Calculated properties

Within r2SCAN+rVV10, Ag2CrTe4 in Imma is found to have an Ag 4d projected DOS at the Fermi level (states/eV per Ag atom) of 0.18, a Cr 3d projected DOS at the Fermi level (states/eV per Cr atom) of 0.22, a Te 5s projected DOS at the Fermi level (states/eV per Te atom) of 0.014 and a Te 5p projected DOS at the Fermi level (states/eV per Te atom) of 0.71.
Within r2SCAN meta-GGA, MgFeRh2 in P4/mmm is found to have a Fe 3d projected DOS at the Fermi level (states/eV per Fe atom) of 0.19 and a Rh 4d projected DOS at the Fermi level (states/eV per Rh atom) of 0.36.
Within r2SCAN meta-GGA, La3RhPd2Sn3 in P-62m is found to have a La 5d projected DOS at the Fermi level (states/eV per La atom) of 0.40, a La 4f projected DOS at the Fermi level (states/eV per La atom) of 0.051, a Rh 4d projected DOS at the Fermi level (states/eV per Rh atom) of 0.25, a Pd 4d projected DOS at the Fermi level (states/eV per Pd atom) of 0.094, a Sn 5s projected DOS at the Fermi level (states/eV per Sn atom) of 0.013 and a Sn 5p projected DOS at the Fermi level (states/eV per Sn atom) of 0.29.
Within r2SCAN meta-GGA, AgCuSe2 in C2/m is found to have an Ag 4d projected DOS at the Fermi level (states/eV per Ag atom) of 0.090, a Cu 3d projected DOS at the Fermi level (states/eV per Cu atom) of 0.12 and a Se 4p projected DOS at the Fermi level (states/eV per Se atom) of 0.33.
Within r2SCAN meta-GGA, TaMn2 in P63/mmc is found to have a Ta 5d projected DOS at the Fermi level (states/eV per Ta atom) of 0.91 and a Mn 3d projected DOS at the Fermi level (states/eV per Mn atom) of 0.59.
Ca2Rh4CuAs3 in P-4m2 was studied in r2SCAN meta-GGA, where its Ca 3d projected DOS at the Fermi level (states/eV per Ca atom) equals 0.36, its Rh 4d projected DOS at the Fermi level (states/eV per Rh atom) equals 0.64, its Cu 3d projected DOS at the Fermi level (states/eV per Cu atom) equals 0.24, its As 4s projected DOS at the Fermi level (states/eV per As atom) equals 0.042 and its As 4p projected DOS at the Fermi level (states/eV per As atom) equals 0.54.
Within r2SCAN meta-GGA, FeHC5O4 in C2/m is found to have a Fe 3d projected DOS at the Fermi level (states/eV per Fe atom) of 0.44, a H 1s projected DOS at the Fermi level (states/eV per H atom) of 0.00, a C 2p projected DOS at the Fermi level (states/eV per C atom) of 0.011 and an O 2p projected DOS at the Fermi level (states/eV per O atom) of 0.010.
Within r2SCAN+rVV10, Ni11Ge2Se4 in P4mm is found to have a Ni 3d projected DOS at the Fermi level (states/eV per Ni atom) of 0.50, a Ge 4s projected DOS at the Fermi level (states/eV per Ge atom) of 0.010, a Ge 4p projected DOS at the Fermi level (states/eV per Ge atom) of 0.16 and a Se 4p projected DOS at the Fermi level (states/eV per Se atom) of 0.36.
Within r2SCAN meta-GGA, Ca3In2Ga4 in C2/m is found to have a Ca 3d projected DOS at the Fermi level (states/eV per Ca atom) of 0.37, an In 5s projected DOS at the Fermi level (states/eV per In atom) of 0.032, an In 5p projected DOS at the Fermi level (states/eV per In atom) of 0.22, a Ga 4s projected DOS at the Fermi level (states/eV per Ga atom) of 0.035 and a Ga 4p projected DOS at the Fermi level (states/eV per Ga atom) of 0.36.
RbYbInTe3 in Cmcm was studied in r2SCAN+rVV10, where its Yb 5d projected DOS at the Fermi level (states/eV per Yb atom) equals 0.023, its Yb 4f projected DOS at the Fermi level (states/eV per Yb atom) equals 2.86, its In 5s projected DOS at the Fermi level (states/eV per In atom) equals 0.12, its In 5p projected DOS at the Fermi level (states/eV per In atom) equals 0.041, its Te 5s projected DOS at the Fermi level (states/eV per Te atom) equals 0.006 and its Te 5p projected DOS at the Fermi level (states/eV per Te atom) equals 0.050.
Within r2SCAN meta-GGA, YAuSi in Immm is found to have an Y 4d projected DOS at the Fermi level (states/eV per Y atom) of 0.67, an Au 5d projected DOS at the Fermi level (states/eV per Au atom) of 0.047 and a Si 3p projected DOS at the Fermi level (states/eV per Si atom) of 0.16.
CrPd3Au2 in Cmmm was studied in r2SCAN meta-GGA, where its Cr 3d projected DOS at the Fermi level (states/eV per Cr atom) equals 1.55, its Pd 4d projected DOS at the Fermi level (states/eV per Pd atom) equals 0.72 and its Au 5d projected DOS at the Fermi level (states/eV per Au atom) equals 0.17.